Simulation summary

Compound  Case  Theory  Remark  Result
fcc Ir(111) / Pd3Si-terminated Fe2P-type Pd2Si(0001) junction  written bottom/top, 16:3 surface unit cells matched, mismatch strain up to 1.5%, each crystal twisted by 21° from the previous one (close-packed rows)  DFT-r2SCAN  this method missed its lab check; an idealized interface  work of adhesion (between the lower Ir and the upper Pd2Si) 3.18 J/m²
the fcc Rh(111) / Mo-terminated A15 Mo3Si(001) junction  listed from the bottom up, matched at 15:4 surface cells, strained by up to 1.4%, each crystal's close-packed rows turned from the last one's by 14°  DFT-PBEsol  the same calculation in r2SCAN missed its lab check; an idealized interface  work of adhesion (between the lower Rh and the upper Mo3Si) 5.42 J/m²
fcc-Cu(111)/bcc-Mo(110) (4 ML)/fcc-Cu(111) junction  written from the bottom layer up, lattice-matched with 10:8:10 surface cells, strains up to 1.1%, close-packed rows misoriented by 6° at the lower interface and 6° at the upper, upper lead in the same crystal orientation as the lower  DFT-PBEsol  the same calculation in r2SCAN missed its lab check; an idealized interface  work of adhesion (between the Mo and the upper Cu) 3.83 J/m²
hcp-Ti(0001)/hcp-Ru(0001) interface  lowest-energy arrangement of 3 small cells, stack read upward, surface cells matched 13:16, imposed strain up to 1.1%, close-packed-row misorientation 14°, two-plane interfacial mixing by random swaps of ~50% of those planes' atoms  RPBE  the same calculation in r2SCAN missed its lab check; the mixing is imposed, and needn't be stable  work of adhesion (between the lower Ti and the upper Ru, including the energy of unmixing) 5.13 J/m²
bcc W(110) / 4 atomic planes of hcp Ti(0001) / fcc Cu(111) junction  stack listed bottom to top, 10:9:12 surface unit cells, maximum strain 2.2%, twist between close-packed rows of successive crystals 0° then 29°  RPBE  the same calculation in r2SCAN missed its lab check; an idealized interface  work of adhesion (between the lower W and the Ti) 4.46 J/m²; work of adhesion (between the Ti and the upper Cu) 2.70 J/m²
rock-salt ZrN(001) / bcc W(110) junction  written bottom/top, 4:6 surface unit cells matched, mismatch strain up to 1.8%, each crystal twisted by 11° from the previous one (close-packed rows)  DFT-PBEsol  the same calculation in r2SCAN missed its lab check; an idealized interface  work of adhesion (between the lower ZrN and the upper W) 2.61 J/m²
coincidence interface of Cu(111) with N-terminated wurtzite AlN(000-1)  13:9 lattice match, 13.9° rotation, strains of -2.2% and -2.2% in AlN  DFT-r2SCAN  this method missed its lab check; an idealized interface; the clean interface may be only metastable  work of adhesion 3.29 J/m²; work of separation (each face keeping its interfacial atoms) 4.02 J/m²
MnP-type NiSi(010) / 4 atomic planes of hcp Ti(0001) / MnP-type NiSi(010) junction  stack listed bottom to top, 1:4:1 surface unit cells, maximum strain 3.4%, twist between close-packed rows of successive crystals 13° then 13°  RPBE  the same calculation in r2SCAN missed its lab check; an idealized interface; a layer is distorted or partly rebuilt  work of adhesion (between the Ti and the upper NiSi) 3.87 J/m²
bcc Mo(110) / B32 LiAl(110) junction  ordered bottom → top, 4:1 lateral supercell, strained ≤0.3%, close-packed directions in parallel  DFT-r2SCAN  this method missed its lab check; an idealized interface  work of adhesion (between the lower Mo and the upper LiAl) 3.29 J/m²